First-principles data

[GGA-PBEsol] Ag3HfF7 in Cm, -1.2% uniaxial strain along [100] (remark: doubtful): directionally averaged hole effective mass (harmonic mean) = 5.680 m₀
[optB88-vdW] tetragonal Ba3ZnP2O in P4/mmm, No. 123: directionally averaged hole effective mass (harmonic mean) = 0.324 m₀
[r2SCAN+SOC] monoclinic Ga4AlBP4Sb2 in Cm, No. 8, on the lattice of Ga4AlBAs4Sb2: directionally averaged hole effective mass (harmonic mean) = 0.150 m₀
[LDA] C6H5FN2 in P-1 (remark: doubtful): directionally averaged hole effective mass (harmonic mean) = 4.476 m₀
[r²SCAN] monoclinic Rb2SnCl4 in C2/m, No. 12: directionally averaged hole effective mass (harmonic mean) = 1.924 m₀
[r²SCAN] wolframite-type indium vanadate, +1.6% biaxial strain in the (001) plane: directionally averaged hole effective mass (harmonic mean) = 1.314 m₀, elastic strain energy = 4.472 meV atom⁻¹, average in-plane stress (tensile positive) = 4.265 GPa
[rVV10] rhombohedral PbAs2S4 in R-3m, No. 166: directionally averaged hole effective mass (harmonic mean) = 0.539 m₀
[r²SCAN] tetragonal Cd2ZnGe2O7 in P-42_1m, No. 113: directionally averaged hole effective mass (harmonic mean) = 2.990 m₀